Simulation summary

Crystal & Symmetry & System & Functional & Remark & B$_0$ [GPa] \\
\hline
As$_3$Ge$_2$Hg$_2$P & Pc & - & SevenNet-l3i5 (machine-learned potential) & - & 59 \\
MnPtCoGe & F-43m & - & r2SCAN & doubtful: the cell is unstable against strain in DFT & 177 \\
Co$_2$HfIn$_2$Ir$_2$Zr & P-4m2 & - & r2SCAN & - & 176 \\
Ni$_8$RhTi$_2$ & C2/m & - & MACE-MPA-0 (machine-learned potential) & - & 184 \\
NTi$_2$Zr & Cmmm & - & r2SCAN & - & 149 \\
Co$_3$CuNi$_3$ & Cm & - & MACE-MPA-0 (machine-learned potential) & - & 198 \\
Ge$_6$Ta$_2$Ti & C222 & - & PET-OMat-S (machine-learned potential) & - & 139 \\
Ti3Cu4SiGe & P-6 & - & PET-OMAD-S (machine-learned potential) & - & 144 \\
Fe4PtNi3 & C2/m & - & SevenNet-0 (machine-learned potential) & - & 145 \\
NpPt$_2$ & Fd-3m & - & PBEsol & - & 200 \\
CaSn$_2$Te$_3$ & Immm & - & MACE-MPA-0 (machine-learned potential) & - & 37 \\
InLaO$_4$Rb$_2$ & P2/m & fixed Rb$_2$LaYO$_4$ cell & SevenNet-l3i5+D3(BJ) (machine-learned potential) & - & 63 \\
Cd$_2$GeSe$_4$ & Aem2 & - & PET-OMAD-S (machine-learned potential) & - & 36 \\
BaBi2 & P21/m & - & MACE-MPA-0 (machine-learned potential) & - & 31 \\
Al$_8$CoNi$_2$ & P-1 & - & PBEsol & doubtful: it relaxed to a cell whose proportions differ from the given one's by over 8% & 106 \\
ordered SrS$_{0.25}$Se$_{0.75}$ & P4/mmm & - & SevenNet-0 (machine-learned potential) & - & 43 \\